Simulation summary

Crystal, System, Method, Total intrinsic atomic orbital charge on the outer waters [e]
[WOF₄(OH)]²⁻ dianion in the aqueous phase, "octahedral, doublet", ωB97M-V/SMD//B3LYP-D4 with 12 explicit outer waters, -0.45
aqueous-phase [Co(HSO₄)(H₂O)₅]2+, "octahedral, singlet, ligand bound by 1 sulfuryl O, protonated at sulfuryl O; ligand, in any protonation state: sulfate", ωB97M-V/SMD//B3LYP-D4 with 12 explicit outer waters, 0.86
aqueous [Sn(C2H4NO2)(OH)(H2O)], "seesaw, singlet, ligand bound by 1 amine N and 1 carboxyl O; ligand, in any protonation state: glycinate", ωB97M-V/SMD//B3LYP-D4 with 12 explicit outer waters, -0.12
aqueous-phase [Cd(C₃H₄N₂)₂(H₂O)₄]2+, "octahedral, singlet, ligand bound by 2 ring N, protonated at ring N ×2; ligand, in any protonation state: pyrazole", ωB97M-V/SMD//B3LYP-D4 with 12 explicit outer waters, 0.48
[TiO(C₃H₃O₄)(H₂O)₃]⁺(aq), "octahedral, singlet, ligand bound by 2 carboxyl O, protonated at carboxyl O; ligand, in any protonation state: malonate", ωB97M-V/SMD//B3LYP-D4 with 12 explicit outer waters, 0.58